Simulation summary

compound; space group; case; functional; remark; classical electron capture barrier at charge +1 from the configuration coordinate diagram [eV]
monoclinic HfO2; P21/c; vacancy of Hf, net spin 1 μB at charge +1 and 0 μB at charge 0; r2SCAN; "the same atoms are lower as another defect; such barriers missed their lab check, and real ones can be far lower"; 1.64